First-principles data

| Formula | Space group | Theory | Saturation magnetic polarisation J_s [T] | Spin polarisation P(E_F) [%] |
|---|---|---|---|---|
| Ba12Cu5In | Immm | r2SCAN | 0.008 | -6 |
| Heusler SnPd2Yb | - | r2SCAN | 0.063 | -72 |